## FeNiSi4 (space group P4/mmm, #123)
DFT-r2SCAN results
magnetic moment: 0.0 μB/atom

## Na9ZnFe10Se12S8 (space group I-4)
r²SCAN+rVV10 results
magnetic moment: 0.0 μB/atom

## Na2BeB2O5 (space group P21)
DFT-r2SCAN results
magnetic moment: 0.0 μB/atom

## Sc4NbS8 (space group R-3m, #166)
DFT-r2SCAN results
magnetic moment: 0.0 μB/atom

## Fe2SBr2 (space group P21/m)
r²SCAN+rVV10 results
magnetic moment: 0.0 μB/atom

## ScHf3N5 (space group Cmcm, #63)
DFT-r2SCAN results
magnetic moment: 0.0 μB/atom

## Co2Pd5Pt2Sn (space group Cmmm, #65)
DFT-r2SCAN results
remark: the magnetic order is undecided
magnetic moment: 0.0 μB/atom

## CuCo2Se3 (space group C2/m)
r²SCAN+rVV10 results
remark: the magnetic order is undecided
magnetic moment: 0.1 μB/atom

## Hf2Ta4W7 (space group R-3m)
DFT-r2SCAN results
magnetic moment: 0.0 μB/atom

## CuV12O30 (space group C2/m, #12)
DFT-r2SCAN results
remark: the magnetic order is undecided
magnetic moment: 0.0 μB/atom

## Be3(BO3)(CO3)(OH) (space group P1, #1)
DFT-HSE06 results
magnetic moment: 0.0 μB/atom

## Hf6CrMn3Ga2N2 (space group Imma, #74)
DFT-r2SCAN results
remark: the magnetic order is undecided
magnetic moment: 0.0 μB/atom

## SrScF5 (space group P-1, #2)
DFT-r2SCAN results
magnetic moment: 0.0 μB/atom

## CaCoC (space group P42/mmc, #131)
DFT-r2SCAN results
magnetic moment: 0.0 μB/atom

## Cs2TlSb (space group Fm-3m, #225)
r²SCAN+rVV10 results
magnetic moment: 0.0 μB/atom

## zinc-blende cobalt monoxide (space group F-43m, #216)
DFT-r2SCAN results
magnetic moment: 0.0 μB/atom